crystal	space group	method	formation energy [eV/atom]
TaW2MoCo2	Fmm2, no. 42	PBEsol	-0.09